r2SCAN meta-GGA gives Sc6NiP2 (space group P-62m) a mean interband ε2 from 800 to 2500 nm of 26.
r2SCAN meta-GGA predicts that La3Ni7Pd2 (space group R-3m) has a mean interband ε2 from 800 to 2500 nm of 43.
r2SCAN meta-GGA gives Zr10WSb5 (space group I422) a mean interband ε2 from 800 to 2500 nm of 40.
r2SCAN meta-GGA predicts that Nb4NiInC2 (space group P-6m2) has a mean interband ε2 from 800 to 2500 nm of 37.
r2SCAN meta-GGA predicts that Mg4Pd3As (space group R-3m) has a mean interband ε2 from 800 to 2500 nm of 31.
r2SCAN meta-GGA predicts that Ca2ZnSi3 (space group Imm2) has a mean interband ε2 from 800 to 2500 nm of 13.
r2SCAN meta-GGA gives Mg2AuAl (space group P63/mmc) a mean interband ε2 from 800 to 2500 nm of 8.0.
r2SCAN meta-GGA gives Nb4ZnInC2 (space group P-6m2) a mean interband ε2 from 800 to 2500 nm of 34.
r2SCAN meta-GGA predicts that Zr4CSb2As (space group P-3m1) has a mean interband ε2 from 800 to 2500 nm of 28.
r2SCAN meta-GGA predicts that ScZr2As3 (space group C2/m) has a mean interband ε2 from 800 to 2500 nm of 20.
r2SCAN meta-GGA gives VP (space group Pnma) a mean interband ε2 from 800 to 2500 nm of 35.
r2SCAN meta-GGA predicts that Ta2TeSe2 (space group P21/m) has a mean interband ε2 from 800 to 2500 nm of 15.